First-principles data

ScTaO4 [I-4m2], -2.25% uniaxial strain along [001], other dimensions held / DFT (PBEsol) / E_strain: 4.414 meV atom⁻¹ / uniaxial stress (+ tensile, − compressive): -4.370 GPa
Ga2AlP2As [Cm], +1.6% uniaxial strain along [100], other dimensions held / r2SCAN meta-GGA / E_strain: 2.683 meV atom⁻¹ / uniaxial stress (+ tensile, − compressive): 2.513 GPa
Ge1 Si1 [P21], -3% uniaxial strain along [100] / PET-MAD-S 1.6 (machine-learned potential) / E_strain: 9.160 meV atom⁻¹ / uniaxial stress (+ tensile, − compressive): -5.053 GPa
wurtzite InN, +3% shear strain between [1-100] and [0001] / PET-OMat-S (machine-learned potential) / E_strain: 2.337 meV atom⁻¹ / shear stress: 1.522 GPa